We ran PET-OMat-S (machine-learned potential) on tetragonal CaCuRuGe$_{2}$ in I-4m2 and found that its formation energy per atom is -0.38 eV/atom. When FeAl2 in Fddd is calculated with DFT-r2SCAN, the formation energy per atom is -0.18 eV/atom. In experiments on FeAl2 (P-1), the formation enthalpy is -18.9 kcal/mol, or -0.273 eV/atom (298 K). We ran DFT-r2SCAN on tetragonal Sc$_{2}$SbTe in P4/mmm and found that its formation energy per atom is -1.25 eV/atom. We ran DFT-HSE06 on orthorhombic BaNiAs$_{2}$ in Cmcm and found that its formation energy per atom is -0.79 eV/atom.